Formula	Space group	Case	observed	Functional	Remark	Result
monoclinic Ga2Al2SnO8	#12	-	-	DFT-PBEsol	-	conduction-band effective mass 0.32 m0
anti-K2NiF4-type Ca4As2O	-	-1% axial strain in the [001] direction	-	DFT-PBEsol	-	average volume per atom 22.0 Å^3/atom
L12 YPt3	#221	-	-	rSCAN	-	DOS near E_F (about ±0.2 eV) 0.638 states/eV per atom; ⟨v_F⟩ 4.312 10⁵ m/s
PbSrZr2O6	P4/mmm	-	-	HSE06@PBE	-	calculated bandgap energy 4.45 eV
cubic Zn3Bi2	#224	pressure: 1.5 GPa	-	DFT-PBE	doubtful	DOS near E_F (about ±0.2 eV) 0.266 states/eV per atom
InTe	Pm-3m	-	InTe (I4/mcm): formation enthalpy = -17.2 kcal/mol (298 K)	DFT-PBEsol	-	formation energy per atom -0.10 eV per atom
orthorhombic Al3B3N5Sb	#38	-	-	PET-OMAD-S (machine-learned potential)	-	formation energy per atom -0.38 eV per atom
orthorhombic IrPtSi2	#31	-	-	WC	doubtful: it includes the strain energy of another functional's geometry	formation energy per atom -0.75 eV per atom
orthorhombic GaScAlN3	#44	-	-	PET-OMat-S+D3(BJ) (machine-learned potential)	-	formation energy per atom -1.18 eV per atom
Zn6Se5Te	R3	-	-	Stillinger-Weber (force field)	-	stiffness matrix element C44 29.12 GPa
IrPt2	Immm	-	-	DFT (LDA)	-	⟨v_F⟩ 3.588 10⁵ m/s
cubic Mo3Ag	#223	-	-	PET-OMAD-S (machine-learned potential)	-	average volume per atom 15.4 Å^3/atom